Calculated properties

With PET-OMAD-S (machine-learned potential), we obtain for Li substituting for Au in ZrAuAl2 (space group P4/mmm) (1 in 8) an energy of substitution of 1.0 eV.
With PBEsol, we obtain for the yttrium copper hafnium nitride YCuHf₂N₄ (space group No. 63) an enthalpy of formation of -1.4 eV/atom.
Calculations on a cobalt substitutional on zinc (Co_Zn) (12-fold site) in hafnium zinc nitride Hf₃Zn₃N (space group No. 227) (1 in 12) with PBEsol yield an energy of substitution of -0.1 eV.
With PBEsol, we obtain for the tungsten germanide WGe₂ (space group No. 69) a density of states within about 0.4 eV of the Fermi energy of 0.277 states/eV per atom.
Calculations on Li₆S₂Se(101) surface (space group No. 139) (11.9 Å film) with HSE06 yield a calculated smallest direct gap of 4.346 eV.
Calculations on the (010) surface of SrSnS2 (space group Cm) (8.8 Å film) with LDA yield an electron affinity (EA) of 3.1 eV.
Calculations on the yttrium scandium nitride Y₃Sc₄N₇ (space group No. 71) with DD-r2SCANH yield a calculated maximum bandgap in the neighbourhood of the Fermi energy of 0.986 eV and a calculated E_gap (HOMO-LUMO) of 0.986 eV.
Calculations on MnCo3Ni6 (space group P21/m) with MEAM (force field) yield a θ_D from elastic constants of 465.8 K.